When the (010) surface of Y2O3 [Pbcn] (11.6 Å film) is calculated with DFT-PBE, the calculated band gap is 2.84 eV. Experimentally, bulk Y2O3 (Ia-3) has a band gap of 5.7 eV.
We ran rVV10 on Cd2AsPSe6 [R3] and found that its bulk modulus is 30 GPa.
We ran DFT (LDA) on Si4CGe3 [P1] and found that its lattice constant a is 3.669 Å, its lattice constant b is 6.365 Å and its lattice constant c is 6.385 Å.
When As_Se (site 2 of 3) in SnSSe [P3m1] (1 in 12) is calculated with PBE+D3(BJ), the lattice constant a is 3.740 Å, the lattice constant c is 17.96 Å, the mean distance from the doped site to its 3 nearest neighbours is 2.728 Å and the change in volume per atom is -0.234 %.
We ran DFT-PBE on the (110) surface of Sc3Y2N5 [I4/mmm] (7.1 Å film) and found that its electron affinity is 2.97 eV.
We ran PBE+D3(BJ) on zinc blende boron antimonide and found that its calculated widest gap near the Fermi level is 0.802 eV and its calculated gap between filled and empty levels is 0.802 eV.
When neutral N_i in Ga5AlN4P2 [P3m1] (36-atom cell, from the pure elements) is calculated with PET-OMAD-S (machine-learned potential), the formation energy is 1.43 eV.
When the (11-20) face of Pt2CdSn [P-6m2] (4.1 Å film) is calculated with DFT (LDA), the work function is 4.81 eV.